Computed values

## HfZrO4 (space group Pc), Ga on Hf's site next to W on Hf's site, polar orthorhombic phase, Hf and Zr in alternate (001) planes, charge 0, spin 1/2, about C1 symmetry, nucleus: Zr with 7 O at 2.02 to 2.32 Å, 3.46 Å from the atom with the most spin
r²SCAN on HSE06 geometries results
remark: hardly checked against measurements for such a metal; the isotropic part lacks core polarization; in a test radical the isotropic part was over 25% off the all-electron value
axial ⁹¹Zr hyperfine coupling b (A∥ = a + 2b): 0.44 MHz

## surface reaction N2H4(ads) + F(ads) → NH2NH(ads) + HF(ads) on Ir(211) bearing 12.8 preadsorbed F per nm², surface cell area 1.09 nm²
harmonic transition-state theory on optB88-vdW//rev-vdW-DF2 results
remark: the same calculation in rev-vdW-DF2 missed its lab check on clean surfaces' barriers; the layer rearranges into a higher form than its reference, and a lower one may exist
log10 of the forward rate constant in s⁻¹ (200 °C, per site at unit coverages): 1.6
log10 of the forward rate constant in s⁻¹ (300 °C, per site at unit coverages): 3.7
log10 of the forward rate constant in s⁻¹ (400 °C, per site at unit coverages): 5.2

## a-InGaZnO4 terminated by OH at an areal density of 6.9 nm⁻², band of the Ga-O stretch of OH bonded to Ga (one mode per cell) at the reacting site before the step O-H* + O-SiH3* → (O)2SiH2* + H2 (earlier: SiH3(NiPr2) binds at O-H and loses NiPr2 as HNiPr2), cell area 1.2 nm²
rev-vdW-DF2 results
remark: not checked against measurements; one small patch, and a learned potential made the glass
infrared intensity (per cell, field normal to the surface): 10 km/mol

## diamond (Fd-3m) with 1.56% of the C atoms replaced by Sn (2.8×10²¹ cm⁻³), without spin-orbit coupling, periodic arrangement of neutral dopant atoms, undoped bulk r2SCAN cell dimensions
TASK on r²SCAN geometries results
remark: not checked against measurements
number of free carriers per dopant in the host's bands: 0.00

## amorphous GeS2, one CH4 molecule, at one cell's lowest site, centred 3.13 Å from the nearest atom of the undisturbed glass, closest contact H to S 2.91 Å
r²SCAN+rVV10 results
remark: not checked against measurements; a learned potential made the glass
solution energy (from the free gas, negative if bound): -0.22 eV
zero-point correction to the solution energy: 0.04 eV

## InP (space group F-43m, #216), ordered alloy formed by replacing 1 out of every 8 In atoms with Be, cell formula In7BeP8, SG F-43m, charge 0, shear plane (111), shear direction [11-2], other σij = 0
r2SCAN results
distance between the Be-P neighbours that the load stretches most (at 38.5% shear strain): 2.488 Å
distance between the Be-P neighbours that the load stretches most (at 39.4% shear strain): 2.513 Å

## orthorhombic (Pca2_1) ZrO2(001) ferroelectric capacitor with N-terminated ZrN(111) electrodes at zero bias, 8 cation planes thick, rock-salt ZrN strained to fit the film, single domain, polarization counted from cubic fluorite
r²SCAN+rVV10 results
remark: not checked against measurements
mean out-of-plane polar cation-anion offset in the bulk: 0.29 Å

## CoCp(CO)2 adsorbed on aminated monoclinic HfO2(001), with 3.8 bridging NH2 and 3.8 bridging OH per nm², molecular adsorption, coverage 0.95 nm⁻²
ωB97M-V//r²SCAN+rVV10 results
remark: not checked against measurements; the surface is metastable, as it has a lower form; at best metastable, as a reacted form is lower in r2SCAN+rVV10
adsorption energy (negative if bound): -0.78 eV

## monoclinic ZrO2 (space group P21/c), Ni on Zr's site, charge -1, spin 1/2, about C1 symmetry, nucleus: O with 1 Ni at 1.87 Å and 2 Zr at 2.06 to 2.14 Å, 1.87 Å from the atom with the most spin
HSE06 results
isotropic ¹⁷O hyperfine coupling a: -3.12 MHz
axial ¹⁷O hyperfine coupling b (A∥ = a + 2b): 6.37 MHz
quadrupole coupling eQVzz/h of ¹⁷O: -5.90 MHz
field-gradient asymmetry η: 0.19
net spin on the atom (in its Voronoi cell): -0.046 electrons
net p spin on the atom (in its PAW sphere): -0.041 electrons

## hexagonal La2O3 (space group P-3m1, #164), Ge at the La position, μ_tot(q = -1) = 0 μB, μ_tot(q = -2) = 1 μB
DD-r²SCAN results
remark: one charge is never the lowest (negative U); one vibration describes it poorly; the host also self-traps holes; from an extrapolated curve; such barriers missed their lab check, and real ones can be far lower
Marcus capture barrier (hole capture at charge -2): 1.18 eV

## clean wurtzite ZnO(10-10) slab, ordered monolayer of the carboxylic acid C7HF5O2 (R-COOH → RCOO* + H*, R = pentafluorophenyl, H* on a surface anion), surface density 2.98 molecules per nm², 1 in each cell
optB88-vdW on rev-vdW-DF2 geometries results
remark: not checked against measurements
reaction energy per molecule (from the uncoated surface and the gas, negative if favourable): -3.06 eV

## amorphous In-Ga-Zn-O (In:Ga:Zn = 2:1:2), O atom (bonded to 2 In, 1 Ga and 1 Zn; 3.94 Å from the defect) at interstitial H (charge -1; as H on metal; nearest metals In at 1.8 Å, Zn at 1.9 Å, Ga at 2.7 Å, Zn at 2.8 Å and In at 3.6 Å)
HSE06 on r²SCAN geometries results
remark: such values missed their lab check; a learned potential made the glass; usually not the lowest form at this charge; includes a lasting rearrangement of the glass
quadrupole coupling C_Q of ¹⁷O: 2.78 MHz

## a-In-Ga-O (cation ratio In:Ga = 3:1), O atom (bonded to 3 In and 1 Ga; 2.90 Å from the defect) at an O vacancy holding one H (charge +1; as H on metal; the missing O was bonded to 2 In and 2 Ga; nearest metals Ga at 1.9 Å, In at 2.3 Å, Ga at 2.4 Å, In at 2.5 Å and Ga at 3.4 Å)
LAK on r²SCAN geometries results
remark: such values missed their lab check; a learned potential made the glass; the structure isn't a minimum in HSE06; includes a lasting rearrangement of the glass
quadrupole coupling C_Q of ¹⁷O: 2.92 MHz

## amorphous In-Ga-Zn-O (In:Ga:Zn = 1:3:6), O atom (bonded to 1 Ga and 3 Zn; 3.66 Å from the defect) at interstitial H (charge -1; as a hydroxyl; nearest metals Zn at 2.3 Å, Zn at 2.4 Å, Ga at 2.6 Å, Zn at 2.6 Å and In at 3.0 Å)
r2SCAN results
remark: not checked against measurements; a learned potential made the glass; metals trap two of the electrons, and in HSE06 such forms are almost never as stable as charge +1; includes a lasting rearrangement of the glass; without the cell's charged background, about 0.2 eV higher per unit of positive charge; with the core hole its sign may differ
initial-state O 1s binding-energy shift (relative to its element's mean in the defect-free film): -0.07 eV
initial-state O 1s binding-energy shift (relative to the same atom without the defect): -0.01 eV

## a-Ga-Zn-O (cation ratio Ga:Zn = 1:5), O atom (bonded to 1 Ga and 3 Zn; 3.94 Å from the defect) at interstitial H (charge -1; as a hydroxyl; nearest metals Zn at 2.3 Å, Zn at 2.3 Å, Ga at 2.4 Å, Zn at 2.4 Å and Zn at 2.6 Å)
HSE06 on r²SCAN geometries results
remark: such values missed their lab check; a learned potential made the glass; it may ionize in a larger cell; metals trap two of the electrons, and in HSE06 such forms are almost never as stable as charge +1
quadrupole coupling C_Q of ¹⁷O: -2.81 MHz

## amorphous In-Ga-Zn-O (In:Ga:Zn = 1:2:1), O atom (bonded to 1 In and 2 Ga; to 2 In and 2 Ga without the defect; 3.12 Å from the defect) at an O vacancy (charge +2; the missing O was bonded to 1 In, 1 Ga and 1 Zn; nearest metals Zn at 2.4 Å, Ga at 2.8 Å, In at 2.9 Å, Ga at 3.1 Å and Ga at 3.2 Å)
HSE06 on r²SCAN geometries results
remark: such values missed their lab check; a learned potential made the glass; the sign means little, as η is near 1
quadrupole coupling C_Q of ¹⁷O: -2.96 MHz

## amorphous-phase Sc2O3, one He atom
transition-state theory on r²SCAN on r²SCAN+rVV10 geometries results
remark: not checked against measurements; a learned potential made the glass; uncertain by an order of magnitude or more; a real film may be far more permeable; in some cells a lower path may be missing
log10 of the permeability in mol/(m s Pa) (dilute gas, 25 °C, median over 5 cells): -44.0
log10 of the permeability in mol/(m s Pa) (dilute gas, 200 °C, median over 5 cells): -32.7
log10 of the permeability in mol/(m s Pa) (dilute gas, 400 °C, median over 5 cells): -27.0

## a-In-Zn-O (cation ratio In:Zn = 2:1), O atom (bonded to 3 In and 1 Zn; 2.79 Å from the defect) at an O vacancy holding two H (charge 0; as two H on metals; the missing O was bonded to 4 In; nearest metals In at 1.9 Å, In at 2.1 Å, In at 2.4 Å, In at 2.6 Å and In at 3.4 Å)
LAK on r²SCAN geometries results
remark: such values missed their lab check; a learned potential made the glass
quadrupole coupling C_Q of ¹⁷O: -2.34 MHz

## substitutional N on an O site with added H near the amorphous HfO2/amorphous In3GaZn2O8 interface, distance from interface 1 into the amorphous In3GaZn2O8: 6.4 Å
r2SCAN results
remark: one site in one model; one charge is only metastable; the glass itself may hold the carrier; the passivant doesn't stay bonded at the defect; includes a wider rearrangement of the stack; its depth differs with its charge; the same calculation in HSE06 missed its lab check
transition level above valence band of amorphous In3GaZn2O8 (+6/+4): -0.15 eV
transition level above valence band of amorphous In3GaZn2O8 (+5/+4): -0.52 eV

## ZrSi2 (space group Cmcm, #63), freestanding 0.59-nm-diameter nanowire oriented along the [001] direction, Zr2Si4 per period, 6 atoms in total
r2SCAN results
remark: this method missed its lab check on elements' work functions; magnetic here, unlike the bulk, perhaps spuriously
work function: 4.23 eV

## displacement of 4 H2O from [Cu(H2O)6]²⁺(aq) by C4H5NO4²⁻(aq) to form [Cu(C4H5NO4)(H2O)2](aq), ligand, in any protonation state: L-aspartate
PBE0-D3(BJ)/SMD//B3LYP-D4 with no outer waters results
remark: the same calculation in ωB97M-V/SMD missed its lab check; the method's mean absolute error on like measurements is 10.0 log units
log10 of the binding constant at 25 °C: 23.1

## SiCl2(CH3)2* → SiCl2CH3* + CH3* on Cu(111)
harmonic transition-state theory on RPBE//rev-vdW-DF2 results
log10 of the backward rate constant in s⁻¹ (300 °C, per site at unit coverages): -1.3
log10 of the reaction probability per collision from the gas (300 °C): -29.6

## Rh (space group Fm-3m, #225), cleavage along a (111) plane doped with Ta at Rh sites, Γ_Ta = 4.0 nm⁻² (1 per 4 primitive 2D cells), cell charge q = 0, cleaved between atomic planes spaced by 2.19 Å
r²SCAN+rVV10 on r²SCAN geometries results
remark: not checked against measurements; r2SCAN probably overstates the clean faces' magnetism
relaxed work of separation (both faces together): 5.62 J/m²

## α-cristobalite SiO2(101) surface with 4.9 single silanol groups per nm², band of the bend of CH bonded to two C and Ru (mixed with the C-C stretch of CH bonded to two C and Ru; the highest in wavenumber of 5 such; 2 modes per cell) at the reacting site before the step O-Ru(C5H5)* + H2O + H2O → O-Ru(OH)* + CpH + H2O (earlier: RuCp2 binds at O-H and loses Cp as CpH), cell area 1.6 nm²
r²SCAN+rVV10 results
share of the named motion in the band: 56 %

## α-quartz GeO2 (space group P3121, #152), Si at the Ge position complexed with Si at the Ge position, charge 0, C1 symmetry, local vibrational mode: the highest of 16
RPBE at r²SCAN's lattice results
remark: its lab check passed, but had no case like this
harmonic wavenumber: 1043 cm-1

## 3C-SiC (space group F-43m), vanadium (V, which isn't a vacancy) on Si's site, in its lowest form at each charge
HSE06 results
remark: not checked against measurements
transition level above valence band (+1/0): 1.18 eV
pressure coefficient of the transition level's height above the valence band (+1/0): 12 meV/GPa
pressure coefficient of the transition level's depth below the conduction band (+1/0): -15 meV/GPa

## zb Al0.67Sc0.33N with 8.33% anion substitution by As, no applied stress, one SQS realization with cell contents Al32Sc16N44As4
LDA results
remark: not checked against measurements
lattice constant a: 4.584 Å

## RhAl (space group Pm-3m, #221), Sc diffusion via vacancies, substitutional on the Al site, paired with V_Al
RPBE on r²SCAN geometries results
remark: the same calculation in r2SCAN missed its lab check
activation energy of diffusion at a fixed vacancy concentration: 2.00 eV

## CuAu-I ordered InGaAs2 (space group P-4m2), Sb on Ga's site, net spin 0 μB at charge +2 and 1 μB at charge +1
DD-r²SCAN results
remark: such values missed their lab check
relaxation energy (charge +2, from the geometry of charge +1): 0.20 eV
Huang Rhys factor (charge +2, from the geometry of charge +1): 12
effective phonon energy (charge +2, along the +2/+1 configuration coordinate): 15 meV
relaxation energy (charge +1, from the geometry of charge +2): 0.18 eV
Huang Rhys factor (charge +1, from the geometry of charge +2): 12
effective phonon energy (charge +1, along the +2/+1 configuration coordinate): 14 meV

## layered hexagonal (held flat) AlN with Mg on 16.7% of the cation sites and Si on 16.7% of the cation sites, clamped to the wurtzite phase's (0001) plane at +2% biaxial strain, one quasi-random Al32Mg8Si8N48 cell
PBEsol results
remark: not checked against measurements
energy relative to the wurtzite film: 263.6 meV per formula unit

## In atom occupying an Ti site in amorphous Ti47N33O20, averaged over sites
r2SCAN results
remark: a learned potential made the glass
Bader charge of In: 1.25 e
Bader volume of In: 13.4 Å³
magnetic moment of In: 0 μB
distance from In to its nearest atom: 2.16 Å

## amorphous In-Zn oxide (In:Zn = 1:5), In atom (neighbours O at 2.11, 2.12, 2.12, 2.22 and 2.25 Å; nearest metal Zn at 3.07 Å; 3.85 Å from the defect) at an O vacancy holding one H (charge 0; as H on metal; the missing O was bonded to 1 In and 3 Zn; nearest metals Zn at 1.7 Å, Zn at 2.0 Å, Zn at 2.2 Å, In at 2.7 Å and Zn at 3.2 Å)
r2SCAN results
remark: not checked against measurements; a learned potential made the glass; this method's Ga and In couplings were 30 to 70% too small in two measured radicals; the isotropic part lacks core polarization
isotropic ¹¹⁵In hyperfine coupling: 60.1 MHz
principal ¹¹⁵In hyperfine value (smallest in size): 56.5 MHz
principal ¹¹⁵In hyperfine value (middle in size): 56.7 MHz
principal ¹¹⁵In hyperfine value (largest in size): 67.1 MHz